DFT results

ScCoFeGe2 (I-4m2), -2.25% (001) biaxial strain, out-of-plane dimension fixed by r2SCAN => density of states within about 0.2 eV of the Fermi level 0.546 states/eV per atom, energy relative to the unstrained cell 16.79 meV/atom, mean in-plane stress, positive in tension -8.476 GPa
V5Fe (Cmmm) by HISS => density of states within about 0.2 eV of the Fermi level 0.580 states/eV per atom